DFT results

Pd6SbTe2 (space group I4mm) | DFT (r2SCAN) | unscreened plasma energy of free electrons 4.05 eV | least unscreened plasma energy over polarisations 1.58 eV | lowest plasmon 14.49 eV | plasmonic quality −ε1/ε2 at 633 nm 0.49 | sunlight absorbed by an opaque piece 38 % | daylight through a 10 nm film 33 %
Na2WCl6 (space group P21/c) | hybrid DFT (HSE06) | calculated least direct gap 1.57 eV
hexagonal NiSe (space group P63/mmc) | DFT (r2SCAN) | mean electron effective mass 0.54 m_e
Ba3Au4Sb4 (space group Immm) | r²SCAN+rVV10 | resistivity times mean free path along worst axis 56.9 ×10⁻¹⁶ Ω m²
Ge2Ta2O8(SO4) (space group Cc) | DFT (r2SCAN) | formation energy -2.20 eV/atom
La6Mg23Ru (space group Fm-3m) | DFT (r2SCAN) | volume 26.1 Å³/atom
Zr5Sn3Ge (space group P63/mcm) | DFT (r2SCAN) | mean Bader basin volume (Zr) 16.7 Å³ | mean Bader basin volume (Sn) 29.3 Å³ | mean Bader basin volume (Ge) 21.9 Å³
V2Br3Cl (space group C2/m) | r²SCAN+U+rVV10 | electron mass within layers 1.9 m_e | electron density of states mass 8.0 m_e | effective density of conduction states at 300 K 5.7e+20 per cm³ | distance to the next conduction band of its spin 0.02 eV | hole mass 5.3 m_e | hole mass within layers 3.7 m_e
LaTa2N4 (space group Cmcm) | DFT (r2SCAN) | mean Bader charge (La) 1.86 e | mean Bader charge (Ta) 2.45 e | mean Bader charge (N) -1.69 e
Sc2RhSi3 (space group Cm) | DFT (r2SCAN) | bulk modulus 126 GPa
VCr4Ir5 (space group P4/mmm) | DFT (r2SCAN) | calculated band gap with spin-orbit coupling 0.00 eV
La3C2I3 (space group C2221) | r²SCAN+rVV10 | band centre from the valence band top (filled shells, I 5p) -4.52 eV
Li3PaPu3S8 (space group R-3m) | DFT (r2SCAN) | mean electron effective mass 15.00 m_e
BiInTe3 (space group P2_1/m) | r²SCAN+rVV10 | nearest neighbours (In–Te) 2.71 Å | nearest neighbours (Bi–Te) 3.06 Å
Ba2SnGe2 (space group Cmmm) | DFT (r2SCAN) | absorption of a small sphere in water (400 to 700 nm) 16 μm²/μm³ | absorption of a small sphere in water (700 to 1350 nm) 9.6 μm²/μm³
RbBe2MnCl8 (space group P-1) | r²SCAN+U+rVV10 | nearest neighbours (Be–Cl) 1.95 Å | nearest neighbours (Mn–Cl) 2.34 Å | nearest neighbours (Rb–Cl) 3.39 Å